4H-silicon carbide, S_C defect, 4H polytype, charge +1, spin 1/2, on the hexagonal site of C, about Cs symmetry, nucleus: Si with 4 C at 1.88 to 1.90 Å, 2.72 Å from the atom with the most spin / PBEsol on HSE06 geometries (remark: the isotropic part lacks core polarization) / isotropic HFCC of ²⁹Si 1.73 MHz / anisotropic ²⁹Si hyperfine constant b (A∥ = a + 2b) -1.97 MHz
silicon, Ni_i-Zn_Si, charge -1, spin 1/2, about Cs symmetry, nucleus: Si with 4 Si at 2.33 to 2.45 Å and 1 Ni at 2.34 Å, 2.34 Å from the atom with the most spin, mean of 2 alike / PBEsol on HSE06 geometries (remark: the isotropic part lacks core polarization) / isotropic HFCC of ²⁹Si 7.96 MHz / anisotropic ²⁹Si hyperfine constant b (A∥ = a + 2b) 0.67 MHz